Simulation summary

SnTa2O6 [Cm] by MPB, on r2SCAN with the gap of HSE06 => smallest distance between the centers of two waveguides for 532 nm light 697 nm
YGaN2 [I-42d] by MPB, on r2SCAN with the gap of HSE06 => smallest distance between the centers of two waveguides for 532 nm light 565 nm